{"compound": "BiY2SbO6", "space_group": "R3, rhombohedral", "method": "HSE06", "remark": "doubtful", "mixing energy relative to YBiO3 and YSbO3 in the R3c structure [meV per atom]": 8.066}